Simulation summary

LDA predicts that ordered LiTa₀.₅Nb₀.₅O₃ (R3, #146) (ordered, space group R3, 50% unlike pairs) has a ΔE relative to the R3 ordered structure (70% unlike pairs) of 133.0 meV per atom.